DFT results

Compound, Space group, System, Functional, Remark, Result
H interstitial near the amorphous ZrO2/amorphous Al2O3 interface, -, "d = 4.7 Å from interface 2 into a-Al2O3, bonding: 1 O (q = +1), 2 Al (q = -1)", HISS, one site in one model; one charge is only metastable; its depth differs with its charge; the same calculation in HSE06 missed its lab check, "ε(+1/0) − E_VBM, a-ZrO2 6.16 eV"
S on Si sites at the (211) twin boundary in C11b MoSi2, -, one segregated atom for every 0.85 nm² of boundary, DFT (r2SCAN), not checked against measurements, "lowest segregation energy, referenced to a substitutional site in bulk MoSi2 (negative values favour segregation) -1.05 eV"
4.9 nm⁻² single-silanol α-cristobalite SiO2(101) modified by 0.6 nm⁻² HCl, -, "recoil ejection of SiCl from the surface, surface-normal impulse toward the vacuum on all of SiCl, linked to the slab by 3 Si–O bonds, its Si located 3.51 Å below the uppermost atom, 1.63 nm² cell at 0 K", PBEsol on r2SCAN geometries, not checked against measurements, "unrelaxed binding energy of SiCl (cost of removal as a neutral unit, all atoms fixed) 16.05 eV"
amorphous In-Ga-Zn oxide (In:Ga:Zn = 3:2:1), -, "In atom (bonded to 6 O; 3.57 Å from the defect) at an O vacancy holding one H (charge -1; as H on metal; the missing O was bonded to 1 In, 1 Ga and 1 Zn; nearest metals In at 1.7 Å, Ga at 1.8 Å, Ga at 2.7 Å, Ga at 3.1 Å and In at 3.7 Å)", DFT (r2SCAN), "such values missed their lab check, which had only other elements; a learned potential made the glass; metals trap two of the electrons, and in HSE06 such forms are almost never as stable as charge +1; includes a lasting rearrangement of the glass", C_Q(¹¹⁵In) 294 MHz; quadrupolar asymmetry 0.58
amorphous InGaZnO4 surface with 6.9 OH groups per nm², -, "gain peak (mostly the bend of OH bonded to Ga and In; the higher in wavenumber of 2 such) in the infrared difference spectrum (after less before, reacting groups only, field normal to the surface, 20 cm-1 line width) of the step O-H* + O-WF5* → (O)2WF4* + HF (earlier: WF6 binds at O-H and loses F as HF), cell area 1.2 nm²", r2SCAN+rVV10, "not checked against measurements; one small patch, and a learned potential made the glass; the product may have lower forms", "per-cell gain in infrared absorption intensity, given as that of one equally tall line 5.2 km/mol"
alpha-Al2O3, R-3c, "Ge on Al's site next to a vacancy of O, net spin 1 μB at charge -2 and 0 μB at charge -3", HISS, "the same atoms are lower as another defect; a lower electronic state was found; such barriers missed their lab check, and real ones can be far lower", classical electron capture barrier at charge -2 from the configuration coordinate diagram 0.01 eV; electron capture barrier from Marcus theory (initial charge state -2) 0.01 eV
"AlN with dual cation substitution by Be (16.7%) and Zr (16.7%) in the layered-hexagonal (h-BN-type) phase, layers held planar", -, "stress-free, Al32Be8Zr8N48 SQS supercell, one configuration", DFT (r2SCAN), not checked against measurements, energy relative to the wurtzite phase 175.6 meV per formula unit
MoP(PF3)2* decomposition to Mo(PF3)2* + P* over Mo/N-terminated β-Mo2N(001), -, -, harmonic transition-state theory on RPBE//rev-vdW-DF2, the saddle has no imaginary mode on a rigid slab, "log10 of the forward rate coefficient in s⁻¹ at 200 °C 10.2; log10 of the forward rate coefficient in s⁻¹ at 300 °C 10.6; log10 of the forward rate coefficient in s⁻¹ at 400 °C 11.0; 300 °C reverse rate constant per site at unit coverages, log10(k/s⁻¹) 12.6"
non-polar orthorhombic (Pbcn) Hf0.5Zr0.5O2 with Mg on 6.25% of the cation sites and Ta on 12.5% of the cation sites, -, "stress-free, one quasi-random Hf13Zr13Ta4Mg2O64 cell", DFT (PBEsol), not checked against measurements, pseudocubic short-axis length 4.904 Å; intermediate pseudocubic lattice constant 5.180 Å; longest pseudocubic lattice parameter 5.686 Å
second transition state (TS2) in the mechanism by which HCl cleaves the Y–O bond of YCl2(H2O)-OY(OH)2(H2O) (a cluster representing Y2O3) in water, -, "3 further explicit waters, etchant at 1 mol/L, its parts already together, a path on which the metal first binds the new group; at this point: Y-O breaks", B3LYP-D4/C-PCM, -, d(Y–O) for the bond to the leaving group 3.178 Å; imaginary frequency (absolute value) 99 cm-1
Hf1 O4 Si1, #141, "Hf-site Ti adjacent to Si-site Al, charge +2, spin 3/2, about C1 symmetry, nucleus: Al with 4 O at 1.69 to 1.81 Å, part of the defect, 1.81 Å from the atom with the most spin", hybrid DFT (HSE06), the isotropic part lacks core polarization, isotropic ²⁷Al HFCC -14.2 MHz; ²⁷Al anisotropic hyperfine constant b (A∥ = a + 2b) -0.44 MHz
the aqueous cleavage of the Ga-O bond of Ga(OH)2(H2O)-OSi(OH)3 (a cluster model of a silicate of Ga) by H2O2 (keeping its O-O bond), -, "3 further explicit waters, etchant at 1 mol/L, a path on which the metal first binds the new group", ωB97M-V/SMD//B3LYP-D4, "this method missed its lab check; includes the metal's uptake of water; the metal may hold too few waters; forms with a further bridge, which can be much lower, were left out", "reactant complex (RC) electronic energy relative to infinitely separated reactants -86.9 kJ/mol; ΔE_elec of TS1 (Ga-O formation) vs. separated reactants -62.8 kJ/mol; electronic energy change from the separated reactants to the first intermediate (metal bearing a new group other than water, bond still intact) -64.8 kJ/mol; electronic energy of the second transition state (2 hydrogen transfers) with respect to the isolated reactants -40.7 kJ/mol; electronic energy of the second reaction intermediate referenced to the free reactants (before bond cleavage, metal bearing a new non-water ligand) -67.7 kJ/mol; ΔEel for separated reactants → TS3 (2 H transferred) -36.7 kJ/mol"
a-InGaZnO (In:Ga:Zn = 1:3:6), -, nearest metal to an H on metal at an O vacancy holding one H (charge +1), r2SCAN ΔSCF, "not checked against measurements; a learned potential made the glass; without the cell's charged background, about 0.2 eV higher per unit of positive charge; some sites include a lasting rearrangement of the glass", Ga 2p XPS binding-energy shift from the element's average in the defect-free film (mean over 13 Ga-occupied sites) 0.18 eV; minimum Ga 2p core-level binding-energy shift over 13 Ga sites (relative to the Ga mean in the defect-free film) -0.19 eV; Ga 2p core-level binding energy shift relative to the Ga average in the defect-free film (maximum over 13 sites where the atom is Ga) 0.54 eV; Zn 2p XPS binding-energy shift from the element's average in the defect-free film (mean over 9 Zn-occupied sites) 0.45 eV; minimum Zn 2p core-level binding-energy shift over 9 Zn sites (relative to the Zn mean in the defect-free film) 0.14 eV; Zn 2p core-level binding energy shift relative to the Zn average in the defect-free film (maximum over 9 sites where the atom is Zn) 0.70 eV
P_W point defect in suspended monolayer 2H-WS2, -, -, rev-vdW-DF2, such values missed their lab check, "E(1+/0) - E_VBM -0.06 eV; E_CBM - E(1+/0) 1.92 eV; Fermi-level position of the +1/0 charge-state transition, with the vacuum level as zero -5.99 eV; E(0/1−) - E_VBM 0.94 eV; E_CBM - E(0/1−) 0.93 eV; Fermi-level position of the 0/-1 charge-state transition, with the vacuum level as zero -4.99 eV"
monoclinic HfO2, -, "Hf-site Sn adjacent to Hf-site Nb, charge +1, atom: O with 1 Sn at 2.07 Å, 1 Nb at 2.08 Å and 1 Hf at 2.10 Å, 2.1 Å from the defect", HSE06 ΔSCF on r2SCAN geometries, such values missed their lab check, O 1s core-level shift relative to the same site in the perfect crystal 0.48 eV; ΔEB(O 1s) relative to the perfect-crystal O site average 0.22 eV
bare rutile TiO2(110), -, "ordered monolayer of the thiol C2H6S (R-SH → RS* + H*, R = ethyl, H* on a surface anion), 2.61 molecules per nm², 1 per cell", rev-vdW-DF2, "sensitive to the slab's thickness; protons moved, so the layer isn't quite the equation's product", mean number of adsorbate–substrate bonds 1 per molecule; adsorbate–surface S–Ti bond length 2.72 Å
carbon on the oxygen site near the interface of a-SiO2 on a-InGaZnO4, -, "2.2 Å deep in a-InGaZnO4, measured from interface 2", HISS, one site in one model; shallow levels aren't counted; includes a wider rearrangement of the stack, only stable charge state within the gap of amorphous InGaZnO4 6 e
Hf1 O4 Zr1, #7, "Hf-site Rh, polar orthorhombic phase, Hf and Zr in alternate (001) planes, charge -2, spin 1/2, about C1 symmetry, nucleus: Hf with 7 O at 2.07 to 2.24 Å, 3.55 Å from the atom with the most spin", DD-PBE0 on HSE06 geometries, hardly checked against measurements for such a metal; the isotropic part lacks core polarization, ¹⁷⁷Hf isotropic hyperfine parameter a_iso -1.12 MHz; ¹⁷⁷Hf anisotropic hyperfine parameter b (A∥ = a + 2b) 0.21 MHz
N on O's site near the interface of amorphous Al2O3 on amorphous InGaZnO4, -, "0.4 Å into the amorphous Al2O3 from interface 2, at a site bonded to 2 Al + 2 In, Fermi level at the VBM of amorphous InGaZnO4, against N2 molecules and O2 molecules", HISS, one site in one model; includes a wider rearrangement of the stack; an unsure charge correction; not checked against measurements, defect formation energy in charge state +5 -6.35 eV; defect formation energy in charge state +4 -4.79 eV
a-InGaZnO (In:Ga:Zn = 3:1:2), -, "O atom (bonded to 3 In and 1 Zn; 3.16 Å from the defect) at an O vacancy holding two H (charge 0; as two H on metals; the missing O was bonded to 4 In; nearest metals In at 2.1 Å, In at 2.2 Å, In at 2.5 Å, In at 2.5 Å and Ga at 3.6 Å)", DFT (r2SCAN), not checked against measurements; a learned potential made the glass; with the core hole its sign may differ, initial-state ΔBE(O 1s) vs. the O mean in the defect-free film 0.29 eV; defect-induced initial-state shift in the O 1s binding energy of the same atom 0.07 eV
aqueous half-reaction [Cu(CH5N)(H2O)5]²⁺ + e⁻ ⇌ [Cu(CH5N)(H2O)3]⁺ + 2 H2O, -, "ligand, in any protonation state: methylamine", r2SCAN-D4/SMD//B3LYP-D4 with 12 explicit outer waters, the method's mean absolute error on like measurements is 0.30 V, E°_red (vs. SHE) 0.01 V
Ga vacancy near the interface between SiO2 and GaN(1-100), -, "in GaN, 1.5 Å from interface 2, bonded to 4 N atoms", hybrid DFT (HSE06), one site in one model; one charge is only metastable; the defect moves or rebonds away from this site; this method missed its lab check, "defect transition level (+4/+3) above EV of GaN -0.43 eV; (+4/+3) charge transition level below the CBM of GaN 3.64 eV; ε(+4/+3) − E_VBM, a-SiO2 0.84 eV; E_CBM(a-SiO2) − ε(+4/+3) 6.63 eV"
c-BN, -, Au at an interstitial site, hybrid DFT (HSE06), the guest may have taken a host atom's site, "nearest-neighbour Au–N distance, charge state +2 1.92 Å; nearest-neighbour Au–N distance, charge state +1 1.94 Å; nearest-neighbour Au–N distance, charge state -1 1.93 Å"
bare Ni(111), -, "ordered monolayer of the phosphonic acid C10H6F17O3P (R-PO(OH)2 → RPO3H* + ½ H2, R = 1H,1H,2H,2H-perfluorodecyl), 2.4 molecules per nm², 1 per cell", rev-vdW-DF2, not checked against measurements; uncertain by about 0.2 μB, ΔM_spin of the FM slab upon adsorption 0.2 μB per molecule